Calculated properties

Task: estimate the r²SCAN result for O_i near Al₂O₃/Ga-terminated GaAs(001) (1.0 Å into the amorphous Al2O3 from interface 2, the lower cation-terminated (001) face of GaAs against Al2O3, bonded to 1 Al + 2 Ga at charge +2, bonded to 1 Al + 2 Ga at charge -2) (remark: one site in one model; includes a wider rearrangement of the stack; the defect moves or rebonds away from this site; not converged with the cell's size; the same calculation in HSE06 missed its lab check).
Answer: ε(0/-2) − E_VBM, GaAs 0.70 eV

Q: What does GGA-PBEsol give for Ta diffusion along the [11̄00] symmetric tilt boundary with a (112̄2) boundary plane in hcp Ru (remark: the same calculation in r2SCAN missed its lab check)?
A: The segregation energy relative to the most stable site in bulk Ru (negative = favourable) is -0.37 eV.

Task: estimate the r²SCAN result for an H atom (neighbours Ga at 1.67 Å (which has 3 O), Zn at 1.93 Å (3 O), Zn at 2.12 Å (3 O); nearest O at 2.81 and 2.82 Å) at an O vacancy holding one H (charge +1; as H on metal; the missing O was bonded to 1 Ga and 2 Zn; nearest metals Ga at 1.7 Å, Zn at 1.9 Å, Zn at 2.1 Å, Ga at 3.2 Å and Zn at 3.2 Å) in amorphous Ga-Zn oxide (Ga:Zn = 1:5) (remark: such values missed their lab check, which had only other elements; a learned potential made the glass).
Answer: NQCC C_Q for ²H 0.059 MHz and EFG asymmetry parameter η 0.39

Task: estimate the r2SCAN on HSE06 geometries result for Sr on Hf's site next to Ta on Hf's site in HfO2 in Pca21 (charge 0, spin 1/2, about C1 symmetry, nucleus: O with 1 O at 2.08 Å and 4 Hf at 2.19 to 2.31 Å, 2.08 Å from the atom with the most spin) (remark: this charge is never the stable one; the electron may be partly the host's own).
Answer: ¹⁷O quadrupole coupling constant -5.25 MHz and spin-up minus spin-down electron count in the atom's Voronoi cell 0.349 electrons

Q: What does r2SCAN+rVV10 give for an O vacancy near the interface of SiO2 on the polar faces of 4H-SiC (3.1 Å into the amorphous SiO2 from interface 1, the Si face, (0001), of 4H-SiC against SiO2, total charge 0, reaction: Si-Si + NH3 → Si-NH2 + H-Si) (remark: one path at one site in one model; the bonds that change differ from those named; an end point may not be fully relaxed; the reactants have a lower arrangement; not checked against measurements)?
A: The energy change from the isolated neutral site and gaseous NH₃ to the initial state is 0.38 eV.

Task: estimate the r²SCAN result for an In atom (bonded to 6 O; 3.88 Å from the defect) at an O vacancy (charge 0; the missing O was bonded to 1 In and 2 Ga; nearest metals Ga at 1.5 Å, In at 2.1 Å, Ga at 2.1 Å, In at 3.0 Å and In at 3.5 Å) in amorphous indium gallium oxide with an atomic In:Ga ratio of 2:1 (remark: such values missed their lab check, which had only other elements; a learned potential made the glass).
Answer: quadrupole coupling constant C_Q of ¹¹⁵In -85 MHz and EFG asymmetry parameter η 0.82

Task: estimate the r2SCAN+rVV10 result for the reaction O-SnMe(NMe2)2* + H2O → O-SnMe(NMe2)(OH)* + HNMe2 (co-reactant's ligand exchange; following O-H* + SnMe(NMe2)3 → O-SnMe(NMe2)2* + HNMe2; the grafted Sn is bonded to one O of the surface) on bixbyite In₂O₃(111) ALD starting surface with 3.4 bridging hydroxyls (OH) per nm² (1.78 nm² cell) (remark: not checked against measurements).
Answer: adsorption energy before reaction (negative if bound) -0.93 eV, E_rxn (separated products vs. separated reactants) -0.37 eV, reaction energy ΔE, separated reactants → adsorbed products (before desorption) -0.86 eV and product desorption energy 0.49 eV

Task: estimate the ωB97M-V/C-PCM//B3LYP-D4 result for the aqueous cleavage of the Nb-N bond of NbO(OH)2-NHNbO(OH)2 (a cluster model of the oxidised surface of a nitride of Nb) by water (3 further explicit waters, in pure water, hydrolysis) (remark: this method missed its lab check; the change with temperature is unreliable; the metal has fewer neighbors than in many solids, so may react far more easily than its film; the metal may hold too few waters; ωB97M-V's barriers on metals are below measured ones; forms with a further bridge, which can be much lower, were left out).
Answer: log10 k (Eyring, per bond, k in s⁻¹, 80 °C, pure water) 8.3 and log10 k (Eyring, per bond, k in s⁻¹, 160 °C, pure water) 9.3

Q: What does r²SCAN give for an ordered alloy formed by replacing 1 out of every 8 Ga atoms with Ge in GaAs in F4̄3m, #216 (neutral Ga7GeAs8 cell of symmetry F-43m, in shear on (111) along [11-2], other stresses relaxed)?
A: The E_strain at shear strain γ = 1.4% is 0.4 meV atom⁻¹, the E_strain at shear strain γ = 3.5% is 2.2 meV atom⁻¹, the E_strain at shear strain γ = 7% is 8.1 meV atom⁻¹, the E_strain at shear strain γ = 10.5% is 17.1 meV atom⁻¹, the E_strain at shear strain γ = 14% is 29.3 meV atom⁻¹ and the E_strain at shear strain γ = 17.5% is 44.7 meV atom⁻¹.

Task: estimate the HSE06 at r2SCAN's lattice result for the Ti-H pair (Ti_Mg–Hᵢ) in B1 MgO (charge +1, C3v symmetry, local vibrational mode: the 2nd highest of 2, 2-fold degenerate).
Answer: harmonic vibrational frequency 1472 cm^-1

Q: What does ωB97M-V//ωB97X-D3(BJ) give for the gas-phase dissociation AsMe2(OSiMe3)⁻ (in loosely held pieces) → AsMe(OSiMe3) + CH3⁻ (remark: not checked against measurements; the ion is at best metastable)?
A: The fragmentation energy at 0 K is 2.37 eV.

Q: What does RPBE ΔSCF on r2SCAN+rVV10 geometries give for a C atom (in C2H6N; bonded to 3 H and N; one of 4 alike) of the adsorbed product of the step Ti(NMe2)3* → Ti(NMe2)2* + NMe2* (earlier: Ti(NMe2)4 dissociates at its bond to NMe2) on pristine molybdenum (110) substrate (coverage 0.89 per nm²) (remark: not checked against measurements; the product may have lower forms)?
A: The core-level C 1s binding-energy shift (relative to C bonded to 3 H and N in gaseous Ti(NMe2)4, a mean over 8 such atoms, after adding the adsorbate-free surface's work function) is -0.85 eV.